First-principles data

DFT (LDA) gives monoclinic manganese tetrathiomolybdate [P2/m, monoclinic] (remark: doubtful: it includes the strain energy of another functional's geometry) an E_mix (ref. MnS₂ and MoS₂, both R3̄m) of 105.0 meV atom⁻¹.